Calculated properties

Q: What does rev-vdW-DF2 give for La2Rh (Pnnm) (remark: doubtful: it includes the strain energy of another functional's geometry)?
A: The formation energy is -0.50 eV per atom.